DFT results

## BiMn16Si15O48 in P1
r2SCAN+U results
remark: the magnetic order is undecided
total magnetic moment per atom: 0.01 μ_B/atom

## NaHfSb2 in R-3m
r2SCAN+rVV10 results
total magnetic moment per atom: 0.00 μ_B/atom